Computed values

Ac3O8PmRb4 (R-3m, #166)
functional: DFT-r2SCAN
formation energy: -2.8 eV/atom

AlGaLa2Ni4 (P-3m1, #164)
functional: DFT-r2SCAN
formation energy: -0.5 eV/atom